Computed values

According to r2SCAN, the Ba3GeO5(101) surface in I4/mcm, no. 140 (half a layer of O termination above O and Ba, from the bulk band edges) has an ionization potential of 4.32 eV.
At the HSE06 level, the Na3AlF6(001) surface in Immm, no. 71 (NaF termination above NaAlF4, from the bulk band edges) shows an ionization potential of 8.99 eV.
According to HSE06, the CaPtF6(01-12) surface in R-3, no. 148 (F termination above 2 F, from the bulk band edges) has an ionization potential of 9.68 eV.
At the HSE06 level, the (110) surface of MgZn3Se4 in P-43m (ending in MgZnSe2 over Zn2Se2, from the bulk band edges) shows an ionization potential of 6.34 eV.
According to HSE06, the Ag3PdF7(110) surface in Cm, no. 8 (F termination above Ag, from the bulk band edges) has an ionization potential of 8.48 eV.
According to r²SCAN+rVV10, the MgCd3S4(100) surface in P-43m, no. 215 (half a layer of Cd termination above 2 S, from the bulk band edges) has an ionization potential of 6.09 eV.
According to r²SCAN+rVV10, the Ag3VSe2S2(201) surface in Cmm2, no. 35 (2 S termination above V, from the bulk band edges) has an ionization potential of 5.90 eV.
According to HSE06, the Ba3IrO6(11-1) surface in C2/m, no. 12 (O termination above BaIrO2, from the bulk band edges) has an ionization potential of 4.63 eV.
According to r2SCAN, the BaTiV2O8(0001) surface in P-3m1, no. 164 (half a layer of Ba termination above O, from the bulk band edges) has an ionization potential of 5.65 eV.
According to r2SCAN, the gamma-CuMoO4(001) surface in P-1, no. 2 (O termination above O, Cu, O, O, Mo, Cu, O, O, Mo, 2 O, O and O, from the bulk band edges) has an ionization potential of 6.75 eV.
At the r²SCAN+U level, the (100) surface of RbMnO2 in P-1 (ending in Rb over Rb and Rb, from the bulk band edges) shows an ionization potential of 2.34 eV.
At the r²SCAN+rVV10 level, the MgCd2Te3(010) surface in Cc, no. 9 (MgCdTe2 termination above MgCdTe2, from the bulk band edges) shows an ionization potential of 5.75 eV.